Computed values

| crystal | theory | remark | Mo-C bond length in the transition state (breaking bond) [Å] | ν_imag of the transition state (magnitude, slab frozen) [cm^-1] | q_Bader(ads) at the TS [e] | zero-point energy contribution to the forward activation barrier [eV] |
|---|---|---|---|---|---|---|
| reaction Mo(CH2CHCH2)Cp(CO)2* → Mo(CH2CHCH2)Cp(CO)* + CO* on Mo(321) | rev-vdW-DF2 | the barrier may be far too high, as the path may not begin at the reactant's lowest pose | 2.50 | 199 | -2.51 | 0.06 |